According to r2SCAN, Ag3CuS2 in I41/a has a median energy of the optical transitions of 4.118 eV.